DFT results

| crystal | space group | method | shear modulus [GPa] | modulus of elasticity [GPa] |
|---|---|---|---|---|
| BeAl2SiN4 | #121 | r²SCAN+rVV10 | 149 | 365 |